Calculated properties

1. the gas-phase abstraction Al(CH3)2Cl + CH3 → Al(CH2)(CH3)Cl + CH4: transition-state theory with Eckart tunneling on PBE0-D3(BJ)//ωB97X-D3(BJ) log₁₀[k_∞(100 °C)/(cm³ molec⁻¹ s⁻¹)] -16.7, log₁₀[k_∞(200 °C)/(cm³ molec⁻¹ s⁻¹)] -16.0, log₁₀[k_∞(300 °C)/(cm³ molec⁻¹ s⁻¹)] -15.4, log₁₀[k_∞(400 °C)/(cm³ molec⁻¹ s⁻¹)] -15.0
2. the gas-phase ligand exchange In(CH3)3 + SiCl4 → In(CH3)2Cl + SiCl3CH3: transition-state theory with Eckart tunneling on ωB97M-V//ωB97X-D3(BJ) (remark: not checked against measurements) log₁₀[k_∞(100 °C)/(cm³ molec⁻¹ s⁻¹)] -29.2, log₁₀[k_∞(200 °C)/(cm³ molec⁻¹ s⁻¹)] -26.3, log₁₀[k_∞(300 °C)/(cm³ molec⁻¹ s⁻¹)] -24.4, log₁₀[k_∞(400 °C)/(cm³ molec⁻¹ s⁻¹)] -23.0
3. gas-phase ligand exchange between NiCl₂ and Si₂H₆ to form NiHCl and SiH₃SiH₂Cl: transition-state theory with Eckart tunneling on CCSD(T)//ωB97X-D3(BJ) (remark: not checked against measurements; its basis overbinds saddles with such heavy atoms, so the barrier is probably too low) log₁₀[k_∞(100 °C)/(cm³ molec⁻¹ s⁻¹)] -18.8, log₁₀[k_∞(200 °C)/(cm³ molec⁻¹ s⁻¹)] -17.7, log₁₀[k_∞(300 °C)/(cm³ molec⁻¹ s⁻¹)] -17.0, log₁₀[k_∞(400 °C)/(cm³ molec⁻¹ s⁻¹)] -16.5
4. gas-phase reaction MoO2Br2 + Si(OH)(NH2)3 → MoO(OSi(NH2)3)(OH)Br2, second reactant: a molecular model of a silanol on nitride; surface modeled: silicon nitride: transition-state theory with Eckart tunneling on PBE0-D3(BJ)//ωB97X-D3(BJ) (remark: not checked against measurements; another of the model's groups binds in the highest saddle, which may lie too low; part of the path wasn't followed, so the barrier may be higher) log₁₀[k_∞(100 °C)/(cm³ molec⁻¹ s⁻¹)] -18.4, log₁₀[k_∞(200 °C)/(cm³ molec⁻¹ s⁻¹)] -18.2, log₁₀[k_∞(300 °C)/(cm³ molec⁻¹ s⁻¹)] -18.0, log₁₀[k_∞(400 °C)/(cm³ molec⁻¹ s⁻¹)] -17.8